Calculated properties

Task: estimate the r2SCAN result for Cr$_{2}$CeB$_{6}$ (space group Immm).
Answer: imaginary part of the interband dielectric function at 3 eV 14 and imaginary part of the interband dielectric function at 5 eV 9.9

Task: estimate the r2SCAN result for WNb$_{2}$Sc$_{3}$C$_{6}$ (space group C2/m).
Answer: imaginary part of the interband dielectric function at 3 eV 10 and imaginary part of the interband dielectric function at 5 eV 11

Q: What does r2SCAN give for IrNi$_{3}$Ca$_{2}$Ge$_{4}$ (space group P-4m2)?
A: The imaginary part of the interband dielectric function at 3 eV is 8.0 and the imaginary part of the interband dielectric function at 5 eV is 7.3.

Task: estimate the r2SCAN result for Ti$_{3}$HfC$_{2}$ (space group P-3m1).
Answer: imaginary part of the interband dielectric function at 0.5 eV 44, imaginary part of the interband dielectric function at 0.75 eV 34, imaginary part of the interband dielectric function at 1 eV 27, imaginary part of the interband dielectric function at 1.25 eV 16, imaginary part of the interband dielectric function at 1.5 eV 14 and imaginary part of the interband dielectric function at 2 eV 10

Q: What does r2SCAN give for Sn$_{5}$InNi$_{3}$ (space group P6/mmm)?
A: The imaginary part of the interband dielectric function at 3 eV is 17 and the imaginary part of the interband dielectric function at 5 eV is 5.9.

Q: What does r2SCAN give for PdCaAs$_{2}$ (space group Cmcm)?
A: The imaginary part of the interband dielectric function at 3 eV is 13 and the imaginary part of the interband dielectric function at 5 eV is 9.2.

Q: What does r2SCAN+rVV10 give for Bi$_{2}$PdSr (space group Cmcm)?
A: The imaginary part of the interband dielectric function at 3 eV is 9.4 and the imaginary part of the interband dielectric function at 5 eV is 7.0.

Task: estimate the r2SCAN result for HfAs$_{2}$ (space group Pnma).
Answer: imaginary part of the interband dielectric function at 0.5 eV 21, imaginary part of the interband dielectric function at 0.75 eV 28, imaginary part of the interband dielectric function at 1 eV 34, imaginary part of the interband dielectric function at 1.25 eV 28, imaginary part of the interband dielectric function at 1.5 eV 22 and imaginary part of the interband dielectric function at 2 eV 19

Q: What does r2SCAN give for AlPdTb (space group P-62m)?
A: The imaginary part of the interband dielectric function at 0.5 eV is 67, the imaginary part of the interband dielectric function at 0.75 eV is 56, the imaginary part of the interband dielectric function at 1 eV is 39, the imaginary part of the interband dielectric function at 1.25 eV is 25, the imaginary part of the interband dielectric function at 1.5 eV is 17 and the imaginary part of the interband dielectric function at 2 eV is 15.

Q: What does r2SCAN give for AlCu$_{4}$Y$_{2}$Ge$_{3}$ (space group P-4m2)?
A: The imaginary part of the interband dielectric function at 0.5 eV is 68, the imaginary part of the interband dielectric function at 0.75 eV is 34, the imaginary part of the interband dielectric function at 1 eV is 25, the imaginary part of the interband dielectric function at 1.25 eV is 16, the imaginary part of the interband dielectric function at 1.5 eV is 15 and the imaginary part of the interband dielectric function at 2 eV is 17.

Task: estimate the r2SCAN result for Sc$_{4}$Sb$_{2}$N (space group I4/mmm).
Answer: imaginary part of the interband dielectric function at 3 eV 10 and imaginary part of the interband dielectric function at 5 eV 9.1

Q: What does r2SCAN give for CaMg5Rh2 (space group Immm)?
A: The imaginary part of the interband dielectric function at 3 eV is 9.0 and the imaginary part of the interband dielectric function at 5 eV is 2.5.

Q: What does r2SCAN give for ZnCu$_{5}$BaP$_{2}$ (space group P4/mmm)?
A: The imaginary part of the interband dielectric function at 3 eV is 9.6 and the imaginary part of the interband dielectric function at 5 eV is 7.4.

Q: What does r2SCAN give for Ti2Rh3Ge (space group Cmmm)?
A: The imaginary part of the interband dielectric function at 3 eV is 25 and the imaginary part of the interband dielectric function at 5 eV is 11.

Q: What does r2SCAN give for PtCu2Au6 (space group C2/m)?
A: The imaginary part of the interband dielectric function at 3 eV is 8.9 and the imaginary part of the interband dielectric function at 5 eV is 5.2.

Task: estimate the r2SCAN result for SnTiS$_{2}$ (space group R-3m).
Answer: imaginary part of the interband dielectric function at 3 eV 5.5 and imaginary part of the interband dielectric function at 5 eV 9.2

Task: estimate the r2SCAN result for Au$_{6}$Cu$_{2}$Ge (space group C2/m).
Answer: imaginary part of the interband dielectric function at 0.5 eV 148, imaginary part of the interband dielectric function at 0.75 eV 92, imaginary part of the interband dielectric function at 1 eV 44, imaginary part of the interband dielectric function at 1.25 eV 26, imaginary part of the interband dielectric function at 1.5 eV 17 and imaginary part of the interband dielectric function at 2 eV 11

Q: What does r2SCAN give for Sn$_{4}$Zn$_{3}$AgBa$_{2}$ (space group P-4m2)?
A: The imaginary part of the interband dielectric function at 0.5 eV is 77, the imaginary part of the interband dielectric function at 0.75 eV is 31, the imaginary part of the interband dielectric function at 1 eV is 17, the imaginary part of the interband dielectric function at 1.25 eV is 11, the imaginary part of the interband dielectric function at 1.5 eV is 13 and the imaginary part of the interband dielectric function at 2 eV is 19.

Task: estimate the r2SCAN result for Sr4Pt2Ga3 (space group C2/m).
Answer: imaginary part of the interband dielectric function at 3 eV 5.7 and imaginary part of the interband dielectric function at 5 eV 4.8

Task: estimate the r2SCAN result for Mn2TaAl (space group P4/mmm).
Answer: imaginary part of the interband dielectric function at 3 eV 17 and imaginary part of the interband dielectric function at 5 eV 10

Task: estimate the r2SCAN result for Co21B6Sb2 (space group Fm-3m).
Answer: imaginary part of the interband dielectric function at 3 eV 16 and imaginary part of the interband dielectric function at 5 eV 7.0

Task: estimate the r2SCAN+rVV10 result for La$_{5}$CaS$_{6}$ (space group C2/m).
Answer: imaginary part of the interband dielectric function at 3 eV 2.0 and imaginary part of the interband dielectric function at 5 eV 3.4

Q: What does r2SCAN give for Ag$_{7}$Pd$_{5}$Sr (space group Imm2)?
A: The imaginary part of the interband dielectric function at 3 eV is 9.5 and the imaginary part of the interband dielectric function at 5 eV is 4.1.

Task: estimate the r2SCAN result for IrBa (space group P6$_{3}$/mmc).
Answer: imaginary part of the interband dielectric function at 3 eV 6.7 and imaginary part of the interband dielectric function at 5 eV 8.0